Computed values

formula & symmetry & functional & density [g/cm3] & E_compound − E_competing phases [meV/atom] & atomization energy per atom [eV/atom] & DOS at EF [per eV per atom] \\
\hline
Lu7Ru2Te2 & Imm2 & r²SCAN & 10.24 & -34 & 5.08 & 0.47 \\